DFT results

formula, space group, case, functional, remark, result
Fe₂Zr₃Si₄, -, "(010) slab, ≈8-Å-thick layer with the outermost Fe substituted by Cu, indices in the ordered crystal's lattice basis", DFT (PBEsol), -, density of states within about 0.2 eV of the Fermi level 0.542 states/eV per atom
NbCr₂Se₆, C2/m, -, r2SCAN+rVV10, -, computed band gap 0.00 eV
PdAu₂In, I4̄m2, "neutral indium vacancy (VIn), 32-atom supercell", DFT (PBEsol), -, density of states within about 0.4 eV of the Fermi level 0.334 states/eV per atom
La4Zn2O, I4/mmm, "(001) surface, 21.8 Å film", DFT-LDA, -, density of states within about 0.2 eV of the Fermi level 0.761 states/eV per atom
Cd3Zn3STe5, P1, -, r2SCAN meta-GGA, -, lattice constant a 4.357 Å; lattice constant b 7.240 Å; lattice constant c 11.63 Å
Ni₂PbPtO₆, R3, -, PBEsol+DMFT, -, largest lasting moment of a d shell in the paramagnet 1.815 μB; largest instantaneous moment of a d shell 1.877 μB
Hf₂ZrNi, P4/mmm, -, r2SCAN meta-GGA, -, density of states within about 0.4 eV of the Fermi level 0.923 states/eV per atom
(101) Mn₃B₂ surface, P4/mbm, film thickness 5.1 Å, HSE06 hybrid DFT, -, net magnetic moment 1.81 μB/atom
(110) Ta₂Nb₂Ru surface, I4/mmm, film thickness 6.8 Å, r2SCAN meta-GGA, -, density of states within about 0.2 eV of the Fermi level 0.863 states/eV per atom
Y₄CSeS₂, P2/m, -, DFT (PBEsol), -, formation energy -1.71 eV/atom
(010) Cd₃ZnS₃Se surface, Cm, film thickness 4.1 Å, r2SCAN meta-GGA, -, computed band gap 2.83 eV
Ni2Zr2Ge3, Cmcm, "(110) surface, 7.6 Å film", HISS, -, computed band gap 0.00 eV
(010) Pb₂SnS₃ surface, Imm2, film thickness 8.8 Å, TASK, -, electron affinity 2.40 eV
AgCu₂SnSe₄, I4̄2m, "bismuth on the tin site (BiSn), 1 out of 4", optPBE-vdW, -, density of states within about 0.4 eV of the Fermi level 0.516 states/eV per atom
GaAl₆P₇, R3, "titanium on the aluminum site (TiAl) (site 2 of 2), 1 out of 12", r2SCAN meta-GGA, -, lattice constant a 10.27 Å; lattice constant c 9.502 Å; mean distance from the doped site to its 4 nearest neighbours 2.438 Å; change in volume per atom 0.922 %
(010) YPt₂In surface, P2₁/m, film thickness 8.7 Å, r2SCAN meta-GGA, -, density of states within about 0.2 eV of the Fermi level 0.417 states/eV per atom
Sr₃Zn₈Ga₃, C2/m, "neutral gallium vacancy (VGa) (4-fold site), 28-atom supercell", r2SCAN meta-GGA, -, mean outward shift of the defect site's first shell of neighbours -0.078 Å; largest shift of a host atom 0.161 Å
W₅Mo₇, C2/m, "manganese on the tungsten site (MnW) (next to 6 Mo and 2 W), 1 out of 15", PET-OMat-S (machine-learned potential), -, substitution energy 0.58 eV
Mg₂ZnO₃, -, "(001) slab, ~13 Å thick ({100} of the parent cubic lattice), outermost Zn replaced by Hg", BLYP, -, computed band gap 0.00 eV
La₃Ti₂N₆, I4/mmm, -, SevenNet-0 (machine-learned potential), -, elastic constant C44 43.57 GPa; Poisson's ratio (Hill average) 0.338; longitudinal speed of sound in a polycrystal 5.976 km/s; transverse speed of sound in a polycrystal 2.955 km/s; elastic Debye temperature 403.5 K
WCo₂Ni, P4/mmm, "neutral cobalt antisite on the tungsten site (CoW), 32 atoms per supercell, pure elements as reference", DFT (PBEsol), -, formation energy 0.76 eV
(100) CuGa₂AsTe₂ surface, I4̄m2, film thickness 10.4 Å, HSE06 hybrid DFT, -, computed band gap 0.52 eV
MgSn₇O₈, Amm2, "2D slab, 1L", sX-LDA, -, computed smallest direct gap 3.116 eV
ScIr₂In, P4/mmm, "gold on the iridium site (AuIr), 1 out of 16", r2SCAN+SOC, -, density of states within about 0.4 eV of the Fermi level 0.272 states/eV per atom
zinc telluride (ZnTe), F4̄3m, "scandium on the zinc site (ScZn), 1 out of 16", r2SCAN meta-GGA, -, substitution energy -0.20 eV
Hf₃C₂Sb, P6₃/mmc, "neutral carbon self-interstitial (Cᵢ), 36 atoms per supercell, pure elements as reference", optB88-vdW, doubtful: it includes the strain energy of another functional's geometry, formation energy 2.26 eV
Ti₆RuCu₅, P4mm, "neutral titanium vacancy (VTi) (site 6 of 6), 48-atom supercell", r2SCAN meta-GGA, -, mean outward shift of the defect site's first shell of neighbours -0.051 Å; largest shift of a host atom 0.269 Å
Au2ZnAl2, Pmmn, "(010) surface, 6.5 Å film", PET-OMat-S (machine-learned potential), -, surface energy 0.88 J/m2
(111) Cs₂PoI₆ surface, Fm3̄m, film thickness 6.8 Å, HSE06 hybrid DFT, -, computed band gap 2.85 eV
(001) CoTi₂S₄ surface, C2/m, film thickness 10.2 Å, HSE06 hybrid DFT, -, work function 5.05 eV
Ca₂ScPd₃, -, "(101) slab, ≈10-Å-thick layer with the outermost Ca substituted by Li, indices in the ordered crystal's lattice basis", MVS, -, computed band gap 0.00 eV
(112̄0) Cs₂K₂HgSb₂ surface, R3̄m, film thickness 9.1 Å, DFT-LDA, doubtful: it includes the strain energy of another functional's geometry, surface energy 0.31 J/m2